First-principles data

1. tetragonal Ba$_2$Zn$_2$AsSbF$_2$ (space group P4mm, No. 99): DFT-PBEsol theoretical band gap 0.0 eV